rev-vdW-DF2//r2SCAN+rVV10 gives the reaction InCH3(g) → InCH3* (adsorption of a growth species) on bare AlN(11-20) (A_cell = 1.07 nm²) (remark: not checked against measurements) an adsorption energy (negative if bound) of -2.15 eV.
PBE0-D3(BJ)//ωB97X-D3(BJ) gives the gas-phase dissociative ionization e⁻ + Al(EtCp)Me → Al(EtCp) + CH3⁺ + 2 e⁻ (remark: not checked against measurements) a 0 K thermochemical threshold energy of 11.13 eV.
transition-state theory with Eckart tunneling on ωB97M-V//ωB97X-D3(BJ) gives the gas-phase protolysis Ni(tmeda)Cl2 + HI → Ni(tmeda)ClI + HCl (tmeda: tetramethylethylenediamine) (remark: this method missed its lab check on rates) a log10(k∞/cm³ molecule⁻¹ s⁻¹) at 100 °C of -14.1, a log10(k∞/cm³ molecule⁻¹ s⁻¹) at 200 °C of -14.1, a log10(k∞/cm³ molecule⁻¹ s⁻¹) at 300 °C of -14.0 and a log10(k∞/cm³ molecule⁻¹ s⁻¹) at 400 °C of -14.0.
HSE predicts that V(N)-mediated O(N) diffusion in β-trisilicon tetranitride (path: the lowest for long-range travel along one line, charge +2) (remark: the pair may not be bound; not checked against measurements) has a migration energy of 5.04 eV.